Calculated properties

Task: estimate the r²SCAN+rVV10 result for the reaction OH* + BuSH → SBu* + H2O (BuSH = butanethiol) on hydroxylated rutile SnO2(110), with 4.7 terminal OH and 4.7 bridging OH per nm² (1.29 nm² cell) (remark: sensitive to the slab's thickness).
Answer: product-state length of the newly formed Sn–S bond 2.48 Å